Computed values

Cu3Au-type Cu₃Pt, under uniaxial strain of +2% in the [110] direction; DFT-PBEsol; lowest optical phonon at the zone centre (negative if imaginary): 136.4 cm⁻¹
WTa₂SiC₄ in No. 156, (0001) plane strained biaxially by -0.8%; DFT (r2SCAN); density of states within about 0.2 eV of the Fermi level: 0.451 states/eV per atom; energy relative to the unstrained cell: 1.710 meV/atom; mean in-plane stress, positive in tension: -2.831 GPa
Cu₂Mg₂Ba in No. 139, +1.5% strain along [001], no Poisson relaxation; DFT-PBEsol; density of states within about 0.2 eV of the Fermi level: 0.573 states/eV per atom; energy relative to the unstrained cell: 0.915 meV/atom; uniaxial stress, positive in tension: 0.904 GPa
PbCdF₆ in No. 148, (0001) plane strained biaxially by +1.5%; OFR2; energy relative to the unstrained cell: 0.188 meV/atom; mean in-plane stress, positive in tension: 0.309 GPa